DFT results

Q: What does r2SCAN give for La2CrRh3As4 (P-4m2)?
A: The d(log moment)/d(log volume) is 1.01 and the bulk modulus B is 123 GPa.

Task: estimate the r2SCAN result for ScVAl (Imma).
Answer: d(log moment)/d(log volume) 1.28 and bulk modulus B 90.8 GPa

Q: What does r2SCAN give for Sc4Ni2PtZn (R-3m)?
A: The d(log moment)/d(log volume) is 5.63 and the bulk modulus B is 112 GPa.

Task: estimate the r2SCAN result for V2RuGe (Ama2).
Answer: d(log moment)/d(log volume) 10.0 and bulk modulus B 222 GPa

Q: What does r2SCAN give for hexagonal Laves phase MgCo2?
A: The d(log moment)/d(log volume) is 0.63 and the bulk modulus B is 121 GPa.

Q: What does r2SCAN give for Ni5Ir4 (I4/mmm)?
A: The d(log moment)/d(log volume) is 3.77 and the bulk modulus B is 260 GPa.

Task: estimate the r2SCAN result for Ti5Mn4Au (P4/mmm).
Answer: d(log moment)/d(log volume) 7.64 and bulk modulus B 92.8 GPa

Q: What does r²SCAN+U give for BaLa2TiO5 (Immm)?
A: The d(log moment)/d(log volume) is 0.99 and the bulk modulus B is 126 GPa.

Q: What does r2SCAN give for Sr2MnPt3Sb4 (P-4m2)?
A: The d(log moment)/d(log volume) is 0.32 and the bulk modulus B is 86.1 GPa.

Task: estimate the r2SCAN result for ScFeNiSi2 (I-4m2).
Answer: d(log moment)/d(log volume) 4.63 and bulk modulus B 127 GPa

Q: What does r²SCAN+rVV10 give for Y5Zn2Te2 (Cmce)?
A: The d(log moment)/d(log volume) is 0.45 and the bulk modulus B is 62.3 GPa.

Q: What does r2SCAN give for Zr3Ti2Ga3 (P6_3/mcm)?
A: The d(log moment)/d(log volume) is 1.77 and the bulk modulus B is 117 GPa.